Computed values

an extra Na atom in hydrogenated amorphous silicon nitride (SiN:H) with 20% H (charge +1, Fermi level at mid-gap, mean over cells' lowest sites) was studied in PBEsol on r2SCAN geometries (remark: not checked against measurements; the glass is a bond-switching model; the guest binds to a flaw of the glass in some cells), where its formation energy with μ_Na = E(bulk Na) equals -1.01 eV and its solution energy relative to an isolated Na atom equals -2.17 eV.
Within PBE0-D3(BJ) on r2SCAN+rVV10 geometries, one CO molecule in densified amorphous SiO2 (at one cell's lowest site, centred 2.56 Å from the nearest atom of the undisturbed glass, closest contact C to O 2.69 Å) (remark: not checked against measurements; the glass is a bond-switching model) is found to have a ΔE_sol (free gas → dissolved state, negative if exothermic) of -0.04 eV.